Computed values

near-interface Ga_Hf in an a-HfO<sub>2</sub>/a-InGa<sub>3</sub>Zn<sub>2</sub>O<sub>8</sub> stack, 6.1 Å from interface 1 in a-HfO<sub>2</sub>, coordinated by 7 O by HISS (remark: one site in one model; a metastable level in HSE06; includes a wider rearrangement of the stack; involves a charge at which the stack's own anions bond to each other; the same calculation in HSE06 missed its lab check) -> +1/0 trap level above the valence band edge of amorphous InGa<sub>3</sub>Zn<sub>2</sub>O<sub>8</sub> 2.59 eV
near-interface N_O in an a-Al<sub>2</sub>O<sub>3</sub>/a-InGa<sub>3</sub>Zn<sub>2</sub>O<sub>8</sub> stack, a-Al<sub>2</sub>O<sub>3</sub> side, 1.2 Å from interface 1, local coordination 2 Al + 1 Ga by TASK (remark: one site in one model; one charge is only metastable; the glass itself may hold the carrier; includes a wider rearrangement of the stack; not converged with the cell's size; an unsure charge correction; the same calculation in HSE06 missed its lab check) -> +5/+4 trap level above the valence band edge of amorphous InGa<sub>3</sub>Zn<sub>2</sub>O<sub>8</sub> -0.23 eV